{"compound": "ScSbO4", "space_group": "P2/c", "method": "DFT (r2SCAN)", "high-frequency dielectric constant": 4.18, "lowest zone-center optical phonon frequency [1/cm]": 166, "max. Gamma-point phonon frequency (incl. LO/TO splitting) [1/cm]": 798}
{"compound": "Na6BiTeF", "space_group": "Cmcm", "method": "DFT (r2SCAN)", "high-frequency dielectric constant": 5.96, "min. optical phonon freq. [1/cm]": 48, "max. Gamma-point phonon frequency (incl. LO/TO splitting) [1/cm]": 352, "Na vibrational wavenumber (in phase with its own images) [1/cm]": 153}
{"compound": "Al2SnO(BO3)2", "space_group": "R-3", "method": "DFT (r2SCAN)", "high-frequency dielectric constant": 2.90}
{"compound": "KCuZrS3", "space_group": "Cmcm", "method": "DFT (r2SCAN)", "high-frequency dielectric constant": 7.24}
{"compound": "K4Nb3SbO12", "space_group": "R3m", "method": "DFT (r2SCAN)", "high-frequency dielectric constant": 4.75, "lowest zone-center optical phonon frequency [1/cm]": 127, "max. Gamma-point phonon frequency (incl. LO/TO splitting) [1/cm]": 880, "mean polar phonon frequency [1/cm]": 216}
{"compound": "Mg(HCO2)2", "space_group": "P21/c", "method": "DFT (r2SCAN)", "high-frequency dielectric constant": 2.37, "lowest zone-center optical phonon frequency [1/cm]": 77, "max. Gamma-point phonon frequency (incl. LO/TO splitting) [1/cm]": 3040}
{"compound": "Na2BaUOS4", "space_group": "Pm", "method": "DFT (r2SCAN)", "high-frequency dielectric constant": 6.13, "min. optical phonon freq. [1/cm]": 34, "max. Gamma-point phonon frequency (incl. LO/TO splitting) [1/cm]": 641, "Na vibrational wavenumber (in phase with its own images) [1/cm]": 131}
{"compound": "RbAl3Te5", "space_group": "Cm", "method": "DFT (r2SCAN)", "high-frequency dielectric constant": 5.99}
{"compound": "AuPO4", "space_group": "C2/c", "method": "DFT (r2SCAN)", "high-frequency dielectric constant": 3.87, "lowest zone-center optical phonon frequency [1/cm]": 98, "max. Gamma-point phonon frequency (incl. LO/TO splitting) [1/cm]": 1115}
{"compound": "LiInBr4", "space_group": "I-4", "method": "DFT (r2SCAN)", "high-frequency dielectric constant": 3.18}
{"compound": "BaB2O3F2", "space_group": "P31m", "method": "DFT (r2SCAN)", "high-frequency dielectric constant": 2.73, "lowest zone-center optical phonon frequency [1/cm]": 129, "max. Gamma-point phonon frequency (incl. LO/TO splitting) [1/cm]": 1191}
{"compound": "TaNbO5", "space_group": "Cc", "method": "DFT (r2SCAN)", "high-frequency dielectric constant": 5.41}
{"compound": "ordered Cs0.5K0.5MoS3", "space_group": "P1", "method": "DFT (r2SCAN)", "high-frequency dielectric constant": 5.48, "min. optical phonon freq. [1/cm]": 46, "max. Gamma-point phonon frequency (incl. LO/TO splitting) [1/cm]": 512, "K vibrational wavenumber (in phase with its own images) [1/cm]": 77}
{"compound": "NaAuS2", "space_group": "C2/m", "method": "DFT (r2SCAN)", "high-frequency dielectric constant": 7.03}
{"compound": "IrSBr", "space_group": "Pmmn", "method": "DFT (r2SCAN)", "high-frequency dielectric constant": 16.40}
{"compound": "LiSCN (lithium thiocyanate)", "space_group": "Pmmn", "method": "DFT (r2SCAN)", "high-frequency dielectric constant": 3.36}
{"compound": "Cs2NaAl3F12", "space_group": "R-3m", "method": "DFT (r2SCAN)", "high-frequency dielectric constant": 2.04}
{"compound": "KTlO", "space_group": "R3m", "method": "DFT (r2SCAN)", "high-frequency dielectric constant": 5.13}
{"compound": "Be3ZnPo4", "space_group": "I-42m", "method": "DFT (r2SCAN)", "high-frequency dielectric constant": 8.99, "lowest zone-center optical phonon frequency [1/cm]": 59, "max. Gamma-point phonon frequency (incl. LO/TO splitting) [1/cm]": 469, "dielectric factor 1/ε∞ − 1/ε0 in the Fröhlich coupling": 0.0196}
{"compound": "RbKPdTe2", "space_group": "Pmmn", "method": "DFT (r2SCAN)", "high-frequency dielectric constant": 6.85}
{"compound": "Rb2LiGaF6", "space_group": "R-3m", "method": "DFT (r2SCAN)", "high-frequency dielectric constant": 2.14, "lowest zone-center optical phonon frequency [1/cm]": 59, "max. Gamma-point phonon frequency (incl. LO/TO splitting) [1/cm]": 554}
{"compound": "LaBiO2Cl2", "space_group": "P4/nmm", "method": "DFT (r2SCAN)", "high-frequency dielectric constant": 4.94}
{"compound": "ordered Na0.5Li0.5Cl", "space_group": "P4/mmm", "method": "DFT (r2SCAN)", "high-frequency dielectric constant": 2.58, "lowest zone-center optical phonon frequency [1/cm]": 48, "max. Gamma-point phonon frequency (incl. LO/TO splitting) [1/cm]": 324, "width of the range with a negative dielectric constant within the 30–330 cm⁻¹ window [1/cm]": 183, "wavenumber of the lowest infrared-active vibration [1/cm]": 48}
{"compound": "CaPtO3", "space_group": "Cmcm", "method": "DFT (r2SCAN)", "high-frequency dielectric constant": 6.39, "min. optical phonon freq. [1/cm]": 107, "max. Gamma-point phonon frequency (incl. LO/TO splitting) [1/cm]": 694}